DFT results

compound & space group & method & isotropic shear modulus μ (Hill approximation) [GPa] & E_VRH [GPa] & elastic tensor component C11 [GPa] & elastic tensor component C12 [GPa] & elastic tensor component C44 [GPa] \\
\hline
Sr3SnSe & Pm-3m & DFT (r2SCAN) & 21.19 & 51.89 & 85.36 & 4.35 & 13.31 \\